Q: What does PBEsol on HSE06 geometries give for Ba_Hf in baddeleyite-type hafnium(IV) oxide (charge -1, spin 1/2, about C1 symmetry, nucleus: Hf with 7 O at 2.04 to 2.21 Å, 2.16 Å from the atom with the most spin) (remark: this charge is never the stable one; the isotropic part lacks core polarization)?
A: The isotropic hyperfine coupling constant of ¹⁷⁷Hf is -8.48 MHz and the dipolar ¹⁷⁷Hf hyperfine coupling constant T (A∥ = a_iso + 2T) is -0.41 MHz.